DFT results

Crystal & Symmetry & Theory & Remark & Result \\
\hline
GaAlSb2 & R3m & HSE06 & - & lattice thermal conductivity along a at 300 K by the Boltzmann equation in HSE06 44.15 W/(m K); lattice thermal conductivity along b at 300 K by the Boltzmann equation in HSE06 44.15 W/(m K); lattice thermal conductivity along c at 300 K by the Boltzmann equation in HSE06 41.85 W/(m K); free path beyond which half of the heat is carried at 300 K by the Boltzmann equation in HSE06 992.3 nm; mean lattice thermal conductivity with one isotope of each element at 300 K by the Boltzmann equation in HSE06 44.37 W/(m K); share of the heat-carrying phonons' scattering that is by four-phonon collisions at 300 K by the Boltzmann equation in HSE06 16.8 % \\
CaLu2O4 & #62 & HSE06 & - & lattice thermal conductivity along a at 300 K by the Boltzmann equation in HSE06 1.83 W/(m K); lattice thermal conductivity along b at 300 K by the Boltzmann equation in HSE06 4.44 W/(m K); lattice thermal conductivity along c at 300 K by the Boltzmann equation in HSE06 1.72 W/(m K); free path beyond which half of the heat is carried at 300 K by the Boltzmann equation in HSE06 9.1 nm; mean lattice thermal conductivity with one isotope of each element at 300 K by the Boltzmann equation in HSE06 2.67 W/(m K); share of the heat-carrying phonons' scattering that is by four-phonon collisions at 300 K by the Boltzmann equation in HSE06 15.0 % \\
anosovite-type Ta3N5 & - & HSE06 & - & lattice thermal conductivity along a at 300 K by the Boltzmann equation in HSE06 17.88 W/(m K); lattice thermal conductivity along b at 300 K by the Boltzmann equation in HSE06 11.68 W/(m K); lattice thermal conductivity along c at 300 K by the Boltzmann equation in HSE06 14.81 W/(m K); free path beyond which half of the heat is carried at 300 K by the Boltzmann equation in HSE06 79.3 nm; mean lattice thermal conductivity with one isotope of each element at 300 K by the Boltzmann equation in HSE06 14.79 W/(m K); share of the heat-carrying phonons' scattering that is by four-phonon collisions at 300 K by the Boltzmann equation in HSE06 5.0 % \\
V2Si2O7 & P-1 & HSE06 & without scattering by spins & lattice thermal conductivity along a at 300 K by the Boltzmann equation in HSE06 6.37 W/(m K); lattice thermal conductivity along b at 300 K by the Boltzmann equation in HSE06 6.38 W/(m K); lattice thermal conductivity along c at 300 K by the Boltzmann equation in HSE06 6.29 W/(m K); mean lattice thermal conductivity with one isotope of each element at 300 K by the Boltzmann equation in HSE06 6.38 W/(m K); lattice thermal conductivity in its best direction at 300 K by the Boltzmann equation in HSE06 6.52 W/(m K) \\